DFT results

the reaction cyclo[CCHCHCHCH]* → cyclo[CCCHCHCH]* + H* on Ir(100) by optB88-vdW//rev-vdW-DF2 (remark: the same calculation in rev-vdW-DF2 missed its lab check) -> activation energy from the adsorbed reactant 0.60 eV
the reaction Sc(N(CH3)2)2* → Sc(N(CH3)2)* + N(CH3)2* on Sc/Si-terminated ScSi(010) (axes c < a < b) by r²SCAN+rVV10//rev-vdW-DF2 (remark: the same calculation in rev-vdW-DF2 missed its lab check; the saddle has no imaginary mode on a rigid slab) -> activation energy from the adsorbed reactant 1.23 eV